{"formula": "La4HfAs5", "sg": "I4", "case": "(100) surface, 9.4 Å film", "xc": "HISS", "work function [eV]": 3.08}
{"formula": "Mg3RhPt2In3", "sg": "P-62m", "case": "(10-10) surface plane, 13.3-Å-thick slab", "xc": "HSE12", "work function [eV]": 4.08}
{"formula": "TiPtSi2", "sg": "Pmn2_1", "case": "(1 0 0) surface plane, 10.0-Å-thick slab", "xc": "PBEsol", "work function [eV]": 4.41}
{"formula": "Sr2PtZn", "sg": "P2_1/m", "case": "(0 1 0) surface plane, 4.4-Å-thick slab", "xc": "r²SCAN", "work function [eV]": 2.65}
{"formula": "MgRh2Si", "sg": "Cmcm", "case": "(0 0 1) surface plane, 17.5-Å-thick slab", "xc": "HSE06", "work function [eV]": 3.84}
{"formula": "RuIr4", "sg": "I4/m", "case": "(1 1 0) surface plane, 17.1-Å-thick slab", "xc": "r2SCAN+SOC", "work function [eV]": 4.99}
{"formula": "Ir5Pt", "sg": "Cmmm", "case": "(1 0 0) surface plane, 5.8-Å-thick slab", "xc": "vdW-DF-cx", "work function [eV]": 5.44}
{"formula": "Sc3Rh4Cu", "sg": "R-3m", "case": "(10-10) surface plane, 3.8-Å-thick slab", "xc": "rev-vdW-DF2", "work function [eV]": 3.93}
{"formula": "CoNiB", "sg": "Fdd2", "case": "(0 1 0) surface plane, 9.2-Å-thick slab", "xc": "HSEsol", "work function [eV]": 5.24}
{"formula": "Zr5AlPb2", "sg": "I4/mcm", "case": "(1 0 1) surface plane, 4.9-Å-thick slab", "xc": "r²SCAN", "work function [eV]": 3.73}
{"formula": "ScTe", "sg": "P63/mmc", "case": "(11-20) surface, 10.2 Å film", "xc": "LDA", "work function [eV]": 3.65}
{"formula": "Hf2TaSi2", "case": "thin film exposing the (100) face, ~14 Å thick, indexed on the ordered crystal's axes, outermost Hf replaced by Zr", "xc": "r²SCAN", "work function [eV]": 3.73}
{"formula": "FeCo6Ga3", "sg": "P21/m", "case": "(010) surface, 4.0 Å film", "xc": "vdW-DF-cx", "work function [eV]": 4.64}
{"formula": "Zr6AuAg", "sg": "I4/mmm", "case": "(100) surface, 11.2 Å film", "xc": "r²SCAN", "work function [eV]": 3.86}
{"formula": "PdNiSn", "sg": "P2_1/m", "case": "(0 0 1) surface plane, 12.4-Å-thick slab", "xc": "r²SCAN", "work function [eV]": 4.42}
{"formula": "Y2CoAg", "sg": "P4/mmm", "case": "(1 1 0) surface plane, 9.5-Å-thick slab", "xc": "r²SCAN", "remark": "doubtful", "work function [eV]": 3.29}
{"formula": "Cu2Ge", "sg": "P4/nmm", "case": "(1 0 0) surface plane, 9.2-Å-thick slab", "xc": "HISS", "work function [eV]": 4.69}
{"formula": "SrScIn", "case": "(100) film, about 7 Å thick (on the ordered crystal's own axes)", "xc": "optB88-vdW", "work function [eV]": 2.74}
{"formula": "GdPt2Si2", "sg": "P4/nmm", "case": "(1 0 0) surface plane, 4.2-Å-thick slab", "xc": "HSE06", "work function [eV]": 4.28}
{"formula": "Sc2In2GaN5", "sg": "C2/m", "case": "(100) surface, 18.4 Å film", "xc": "PBEsol", "work function [eV]": 5.21}
{"formula": "ZrVGe", "sg": "I4/mmm", "case": "(001) surface, 7.2 Å film", "xc": "HSE06", "work function [eV]": 2.99}
{"formula": "BaSi2", "case": "thin film exposing the (010) face, ca. 8 Å thick, outermost barium exchanged for strontium", "xc": "PBEsol", "work function [eV]": 3.80}
{"formula": "TiTa", "sg": "P4/nmm", "case": "(001) surface, 6.4 Å film", "xc": "r2SCAN+rVV10", "work function [eV]": 3.35}
{"formula": "NbWS3Se", "sg": "Pm", "case": "two-dimensional structure, thickness 1 layer", "xc": "HSE06+D3(BJ)", "remark": "doubtful", "work function [eV]": 5.77}
{"formula": "MgTi2Ir2", "sg": "P4/mbm", "case": "(1 0 0) surface plane, 11.1-Å-thick slab", "xc": "r2SCAN+SOC", "work function [eV]": 3.95}
{"formula": "Fe8Al2Si", "sg": "C2/m", "case": "(1 0 0) surface plane, 15.0-Å-thick slab", "xc": "PBEsol", "work function [eV]": 4.17}
{"formula": "Ta3Mo", "sg": "Immm", "case": "(0 1 0) surface plane, 6.9-Å-thick slab", "xc": "r2SCAN+SOC", "work function [eV]": 4.84}
{"formula": "Ti5Rh4Pt", "sg": "P4/mmm", "case": "(1 1 0) surface plane, 6.1-Å-thick slab", "xc": "HSE06", "work function [eV]": 4.37}
{"formula": "Sc2NiAl", "sg": "P4/mmm", "case": "(110) surface, 6.8 Å film", "xc": "PBEsol", "work function [eV]": 3.90}
{"formula": "ZrTaC2", "case": "thin film exposing the (010) face, ca. 9 Å thick, outermost tantalum exchanged for tungsten", "xc": "r²SCAN", "work function [eV]": 3.41}
{"formula": "Mg2NbIr", "sg": "F-43m", "case": "(1 1 0) surface plane, 18.0-Å-thick slab", "xc": "HSE06", "remark": "doubtful", "work function [eV]": 4.01}
{"formula": "SrCo2Ga2", "case": "thin film exposing the (100) face, thickness: approx. 10 Å", "xc": "LDA", "work function [eV]": 3.33}